With transition-state theory on r2SCAN+rVV10, we obtain for the reaction Ru(EtCp)(NC4H4) → C11H12NRu* + H* (by C-H scission; Ru(EtCp)(NC4H4) = (ethylcyclopentadienyl)(pyrrolyl)ruthenium) at a full inhibitor layer of butanethiol (bound by BuSH → C4H9S* + ½ H2; 6.1 per nm²), less one molecule per cell, on clean (111) facet of Cu (surface cell area 1.48 nm², p = 10 Pa) (remark: not checked against measurements; assumes that the H is carried off; with estimated vibrations) a log10 of the net rate per site in s⁻¹, ignoring competing reactions (150 °C) of -25.7, a log10 of the net rate per site in s⁻¹, ignoring competing reactions (250 °C) of -20.9 and a log10 of the net rate per site in s⁻¹, ignoring competing reactions (350 °C) of -17.6.

With transition-state theory on optB88-vdW//r2SCAN+rVV10, we obtain for the reaction Hf(NMe2)4 → C8H23HfN4* + H* (by C-H scission; Hf(NMe2)4 = tetrakis(dimethylamido)hafnium) at a full inhibitor layer of aniline (bound by aniline → C6H6N* + H*; 2.7 per nm²) on bare NiSi(010), in the setting Pnma, whose b is the shortest axis (1.13 nm² cell, gas at 10 Pa) (remark: not checked against measurements; assumes that the H is carried off; the slab has a lower form; with estimated vibrations) a log10 of the net rate per site in s⁻¹, ignoring competing reactions (150 °C) of -11.3, a log10 of the net rate per site in s⁻¹, ignoring competing reactions (250 °C) of -10.6 and a log10 of the net rate per site in s⁻¹, ignoring competing reactions (350 °C) of -10.2.